Calculated properties

DD-PBE0 on HSE06 geometries predicts that the calcium-carbon pair (Ca_Al–C_N) in wurtzite AlN (charge +1, spin 1/2, about Cs symmetry, nucleus: N with 4 Al at 1.87 to 1.90 Å, 5.18 Å from the atom with the most spin) (remark: this charge is never the stable one) has an isotropic part of the nitrogen-14 hyperfine tensor of -4.59 MHz, an axial part b of the ¹⁴N hyperfine interaction (A∥ = a_iso + 2b) of -2.40 MHz, an e²Qq/h (¹⁴N) of 0.41 MHz and a spin density integrated over the atom's Voronoi cell of -0.046 electrons.